DFT results

According to r2SCAN+rVV10, a short-circuited Ru(0001)/wurtzite AlN(0001)/Ru(0001) capacitor (8 cation planes thick, hcp Ru strained to fit the film, abrupt single-domain model, with 1/3 N removed for each outermost cation at its top interface, polarized away from the top interface) (remark: not checked against measurements) has an electric field in the film perpendicular to the interfaces (positive in the polarisation direction) of 4.5 MV/cm.

According to HSE06 hybrid DFT, the O_{i}–V_{Ge} complex in zincblende Si0.5Ge0.5 (an ordered alloy, net spin 0 μB at charge 0 and 1 μB at charge -1, in a metastable form at charge -1) has a (0/-) acceptor level above the valence band of 0.65 eV and a (0/-) acceptor level below the conduction band of 0.44 eV.

At the RPBE on r2SCAN geometries level, tin diffusion by exchange with a vacancy in Pd2Si (P-62m, #189) (on Pd's site, paired with a vacancy of Pd, rich limits set by the pure elements or spontaneous vacancies, ignoring other compounds) (remark: the same calculation in r2SCAN missed its lab check; an upper bound; diffusion in real samples may be far faster) shows an E_a for diffusion, equilibrium c_v, Pd-rich of 2.33 eV and an E_a for diffusion, equilibrium c_v, Si-rich of 1.34 eV.

At the RPBE level, Mg at the coincidence interface of Ru(0001) with N-terminated TiN(111) (one solute atom per 1.01 nm², matched at 16:13 surface cells, rotated by 13.9°, TiN strained by 0.3% and 0.3%) (remark: the same calculation in r2SCAN missed its lab check; an idealized interface, with no sites tried inside the TiN) shows a Rice-Wang change in cleavage work per impurity atom (negative when embrittling), impurity left on the TiN side of the cleaved interface of -0.78 eV.